Computed values

Compound; Space group; Case; Theory; Remark; Lattice thermal conductivity perpendicular to the c axis at room temperature [W/(m K)]; c-axis lattice thermal conductivity κ_L at room temperature [W/(m K)]
4H-SiC; P63mc; interstitial H, 4H polytype, charge +1, no free-carrier scattering, 1e20 defects/cm³; r2SCAN + T-matrix and Boltzmann transport; "this method missed its lab check on dopants that give free carriers; the defect's scattering is probably a little low; rough, as an atom is too loosely held to be harmonic"; 255; 201